Computed values

With DFT-PBEsol, we obtain for B$_{6}$AsP$_{3}$Sb$_{2}$ in P1, #1 (remark: doubtful) an ε(0) of 10.9. Calculations on Rb$_{3}$RhF$_{6}$ in R-3, #148 with DFT (LDA) yield an ε(0) of 5.6. With r²SCAN+D4, we obtain for Rb$_{2}$Ca$_{2}$SbBi in P4mm, #99 (+1.5% uniaxial strain along [100]) an ε(0) of 10.9. With DFT-PBEsol, we obtain for Al$_{3}$PAs$_{2}$ in I-4m2, #119 an ε(0) of 11.3. Calculations on Sr$_{3}$AlPO$_{3}$ in P6$_{3}$/mmc, #194 with r²SCAN+D4 yield an ε(0) of 31.1. Calculations on CsK3Cl4 in Cmmm with r²SCAN+D4 yield an ε(0) of 5.3. Calculations on KGaPH in P3m1 with DFT-PBEsol yield an ε(0) of 10.0. Calculations on ZnHfS$_{3}$ in R-3c, #167 with DFT-PBEsol yield an ε(0) of 42.7.